crystal; case; theory; remark; Eth (thermochemical, 0 K) [eV]
the gas-phase dissociative electron attachment e⁻ + TiMeCl2 → TiMeCl⁻ + Cl; -; ωB97M-V//ωB97X-D3(BJ); "not checked against measurements; a ground state's spin is unsure"; 3.75
gas-phase electron-impact dissociative ionization C2F5CN + e⁻ → F⁺ + CF2CF2CN + 2e⁻; parent molecule: pentafluoropropionitrile; ωB97M-V//ωB97X-D3(BJ); -; 22.78
gas-phase dissociative ionization e⁻ + AsH(tBu) → AsH + tBu⁺ + 2 e⁻; -; ωB97M-V//ωB97X-D3(BJ); not checked against measurements; 8.83
dissociative ionization of gaseous FeI2(CO) by electron impact to give FeI2 + CO⁺ + 2 e⁻; -; B2GP-PLYP-D3(BJ)//ωB97X-D3(BJ); not checked against measurements; 14.59
the gas-phase dissociative ionization e⁻ + SbH2(SiMe3) → SbH2⁺ + SiMe3 + 2 e⁻; -; r²SCAN-D4//ωB97X-D3(BJ); not checked against measurements; 11.32
fragmentation of gaseous SiH(NiPr2) into SiH and NiPr2⁻ upon electron capture; -; B2GP-PLYP-D3(BJ)//ωB97X-D3(BJ); not checked against measurements; 3.29
electron-induced fragmentation of a free Re(OH) molecule into a singly charged rhenium cation, neutral OH and 2 outgoing electrons; -; r²SCAN-D4//ωB97X-D3(BJ); "not checked against measurements; includes a large, rough spin-orbit shift"; 11.15
polar dissociation of an isolated SnBr2 molecule to SnBr⁺ and Br⁻ by electron impact; -; PBE0-D3(BJ)//ωB97X-D3(BJ); not checked against measurements; 7.22
gas-phase dissociative electron attachment e⁻ + SiEtF2 → SiF2 + C2H5⁻; -; B2GP-PLYP-D3(BJ)//ωB97X-D3(BJ); not checked against measurements; 1.97
Cl-loss channel forming ZrCl(OH)2⁻ in DEA to gaseous ZrCl2(OH)2; -; B2GP-PLYP-D3(BJ)//ωB97X-D3(BJ); not checked against measurements; 4.45
capture of a free electron by vapor-phase Ca(OH)2 with dissociation to Ca(OH)⁻ + OH; -; ωB97M-V//ωB97X-D3(BJ); not checked against measurements; 3.86
gas-phase dissociative ionization e⁻ + SiMeBr3 → SiMeBr2 + Br⁺ + 2 e⁻; -; B2GP-PLYP-D3(BJ)//ωB97X-D3(BJ); not checked against measurements; 15.58